First-principles data

formula & system & theory & remark & ¹⁷O A_iso [MHz] & anisotropic part b of the ¹⁷O hyperfine interaction (A∥ = a_iso + 2b) [MHz] & electric quadrupole interaction constant eQV_zz/h of O-17 [MHz] & Voronoi spin population of the atom [electrons] \\
\hline
θ-Al₂O₃ & pair made of a hafnium-for-aluminum substitution and a gallium-for-aluminum substitution, charge 0, spin 1/2, on the Al site with 4 O at a mean 1.77 Å and the Al site with 6 O at a mean 1.93 Å, about C1 symmetry, nucleus: O with 1 Al at 1.79 Å, 1 Ga at 1.87 Å and 1 Hf at 2.02 Å, 2.02 Å from the atom with the most spin & PBEsol on HSE06 geometries & this charge is never the stable one & -73.4 & -13.9 & -2.42 & 0.102 \\